| Crystal | Space group | Case | Functional | Remark | Result |
|---|---|---|---|---|---|
| β-trisilicon tetranitride | - | N-on-Si antisite, charge +2, spin 1/2, about Cs symmetry, nucleus: Si with 4 N at 1.73 to 1.75 Å, 3.35 Å from the atom with the most spin, mean of 2 alike | HSE06 hybrid DFT | the isotropic part lacks core polarization | principal ²⁹Si hyperfine value (smallest in size) 1.39 MHz; principal ²⁹Si hyperfine value (middle in size) 3.10 MHz; principal ²⁹Si hyperfine value (largest in size) 3.23 MHz |
| SiH2Cl_ads → SiHCl_ads + H_ads on silicon-terminated NbSi2(10-12) | - | - | r²SCAN+rVV10//rev-vdW-DF2 | the same calculation in rev-vdW-DF2 missed its lab check | activation barrier from the adsorbed reactant 0.16 eV |
| dinickel boride (Ni2B) | I4/mcm | - | rev-vdW-DF2 | not checked against measurements | harmonic enthalpy of formation at 298 K -0.298 eV/atom |
| wurtzite aluminium nitride | - | N-site vacancy adjacent to a Mg dopant on an Al site, charge +2, atom: N with 3 Al at 1.83 to 1.88 Å and 1 Mg at 1.98 Å, 2.0 Å from the defect | HSE06 ΔSCF on r²SCAN geometries | such values missed their lab check | core-level N 1s binding-energy shift (relative to the perfect crystal) 0.32 eV |
| the gas-phase ion-pair formation e⁻ + C2H6 → CH3⁺ + CH3⁻ + e⁻ | - | parent molecule: ethane | ωB97M-V//ωB97X-D3(BJ) | not checked against measurements | thermochemical threshold energy at 0 K 13.52 eV |
| excess Ir atom in non-crystalline Al2O3 | - | EF = E_CBM − Eg/2 | r²SCAN+rVV10 on r²SCAN geometries | not checked against measurements; a learned potential made the glass | most stable charge state 1 e |
| layered Ruddlesden-Popper perovskite Ba2HfO4 | - | (001) film coherently strained by 0% in plane, I4/mmm, undistorted RP cell frame with a ≤ b | PBEsol on r²SCAN+rVV10 geometries | not checked against measurements | mean Born effective charge of O along a -2.71 e; mean Born effective charge of O along b -2.71 e; mean Born effective charge of O along c -2.75 e |
| gaseous PH2(NMe2) | - | name: (dimethylamino)phosphine | binary-encounter-Bethe (BEB) theory on Hartree-Fock orbitals with an ωB97M-V threshold | not checked against measurements | total electron-impact ionization cross section at 10 eV 0.259 Å²; total electron-impact ionization cross section at 12 eV 0.915 Å²; total electron-impact ionization cross section at 15 eV 1.98 Å²; total electron-impact ionization cross section at 20 eV 4.51 Å²; total electron-impact ionization cross section at 30 eV 8.31 Å²; total electron-impact ionization cross section at 50 eV 11.4 Å² |